orthorhombic Mn<sub>2</sub>Zn<sub>5</sub>Ga (space group #55); LDA; average DOS within approximately ±0.4 eV of the Fermi level: 0.507 states/eV per atom; spin polarisation near the Fermi level: -8.39 %; largest local spin magnetic moment μ<sub>spin</sub>: 2.560 μB
monoclinic ordered La<sub>2</sub>Br<sub>2.5</sub>Cl<sub>0.5</sub> (space group #12), neutral vacant bromine site (VBr) (site 2 of 3), periodic cell with 30 atoms; LDA; average DOS within approximately ±0.4 eV of the Fermi level: 0.522 states/eV per atom
tetragonal Mn<sub>2</sub>Pt<sub>3</sub>Ni<sub>5</sub> (space group #123), palladium incorporated on the nickel sublattice (PdNi) (site 2 of 3), 20% Pd doping; MS-B86bl; average DOS within approximately ±0.4 eV of the Fermi level: 0.867 states/eV per atom; spin polarisation near the Fermi level: -20.76 %; total spin moment per cell: 11.71 μB; largest local spin magnetic moment μ<sub>spin</sub>: 3.762 μB
monoclinic Ag<sub>5</sub>Cu<sub>3</sub> (space group #8), neutral vacant silver site (VAg) (site 2 of 4), periodic cell with 32 atoms; AM05; average DOS within approximately ±0.4 eV of the Fermi level: 0.285 states/eV per atom
hexagonal SrPtZn (space group #194); rSCAN (remark: doubtful); average DOS within approximately ±0.4 eV of the Fermi level: 0.337 states/eV per atom
tetragonal TiCo<sub>2</sub>Pt (space group #123), gold incorporated on the platinum sublattice (AuPt), 25% Au doping; LAK; average DOS within approximately ±0.4 eV of the Fermi level: 0.428 states/eV per atom; spin polarisation near the Fermi level: -58.04 %; total spin moment per cell: 6.431 μB; largest local spin magnetic moment μ<sub>spin</sub>: 1.492 μB
monoclinic ordered TiSi<sub>0.75</sub>Ge<sub>0.25</sub> (space group #10); HSE; average DOS within approximately ±0.4 eV of the Fermi level: 0.402 states/eV per atom; Hill shear modulus: 60.75 GPa; Young's modulus E in the Hill approximation: 159.3 GPa; Poisson's ratio (Hill): 0.311
scheelite-type samarium vanadate; r2SCAN-L; average DOS within approximately ±0.4 eV of the Fermi level: 0.505 states/eV per atom; spin polarisation near the Fermi level: 99.98 %; largest local spin magnetic moment μ<sub>spin</sub>: 4.883 μB
rhombohedral HfZrCS (space group #160), neutral vacant zirconium site (VZr), periodic cell with 28 atoms; r²SCAN; average DOS within approximately ±0.4 eV of the Fermi level: 0.252 states/eV per atom
tetragonal Fe<sub>4</sub>CoPd<sub>2</sub>Ni (space group #123); r²SCAN; average DOS within approximately ±0.4 eV of the Fermi level: 0.696 states/eV per atom; spin polarisation near the Fermi level: -62.48 %; largest local spin magnetic moment μ<sub>spin</sub>: 2.983 μB
triclinic In<sub>5</sub>GaP<sub>2</sub>Sb<sub>4</sub> (space group #1), cadmium incorporated on the indium sublattice (CdIn) (site 3 of 5), 1 in every 10 substituted; r2SCAN-L; average DOS within approximately ±0.4 eV of the Fermi level: 0.193 states/eV per atom
trigonal Sc<sub>4</sub>Ga<sub>2</sub>CN (space group #164), neutral vacant nitrogen site (VN), periodic cell with 32 atoms; vdW-DF2; average DOS within approximately ±0.4 eV of the Fermi level: 0.566 states/eV per atom
trigonal TiMoCN (space group #164); mBEEF; average DOS within approximately ±0.4 eV of the Fermi level: 0.495 states/eV per atom
Cu5Ge (space group R32), neutral Cu vacancy (next to 9 Cu and 3 Ge), 24-atom cell; GGA-PBEsol; average DOS within approximately ±0.4 eV of the Fermi level: 0.286 states/eV per atom
tetragonal TiNbSi<sub>2</sub>As<sub>2</sub> (space group #99); HSE12s; average DOS within approximately ±0.4 eV of the Fermi level: 0.244 states/eV per atom
trigonal CuAl<sub>3</sub> (space group #164), indium incorporated on the aluminum sublattice (InAl) (site 5 of 7), 8.33% In doping; HSE; average DOS within approximately ±0.4 eV of the Fermi level: 0.293 states/eV per atom
monoclinic Ge<sub>3</sub>Bi<sub>2</sub>Te<sub>6</sub> (space group #8), selenium incorporated on the tellurium sublattice (SeTe) (site 4 of 6), 1 in every 18 substituted; r²SCAN; average DOS within approximately ±0.4 eV of the Fermi level: 0.192 states/eV per atom
rhombohedral chromium(III) selenide, cobalt incorporated on the chromium sublattice (CoCr) (site 2 of 3), 25% Co doping; r²SCAN; average DOS within approximately ±0.4 eV of the Fermi level: 0.425 states/eV per atom; spin polarisation near the Fermi level: 42.30 %; total spin moment per cell: 9.131 μB; largest local spin magnetic moment μ<sub>spin</sub>: 3.132 μB
trigonal ordered InP<sub>0.5</sub>As<sub>0.5</sub> (space group #156); GGA-PBEsol; average DOS within approximately ±0.4 eV of the Fermi level: 0.396 states/eV per atom
Ta<sub>2</sub>Se, neutral vacant tantalum site (VTa) (13-fold site) in a sheet, periodic cell with 54 atoms; GGA-PBEsol; average DOS within approximately ±0.4 eV of the Fermi level: 0.535 states/eV per atom
rhombohedral Ta<sub>2</sub>V<sub>3</sub>Mo (space group #166), chromium incorporated on the vanadium sublattice (Cr<sub>V</sub>), 1 in every 12 substituted; rMS-RPBEl (remark: doubtful: the average over energy may be far from the value at the Fermi level itself, and can even change the other way); average DOS within approximately ±0.4 eV of the Fermi level: 0.622 states/eV per atom
triclinic Ta<sub>2</sub>Mo<sub>13</sub> (space group #2); r2SCAN+rVV10; average DOS within approximately ±0.4 eV of the Fermi level: 0.517 states/eV per atom
trigonal TaNbW<sub>2</sub>S<sub>8</sub> (space group #156); HISS; average DOS within approximately ±0.4 eV of the Fermi level: 0.288 states/eV per atom
hexagonal nickel nitride (space group #182), copper incorporated on the nickel sublattice (CuNi), 1 in every 18 substituted; HSE; average DOS within approximately ±0.4 eV of the Fermi level: 0.326 states/eV per atom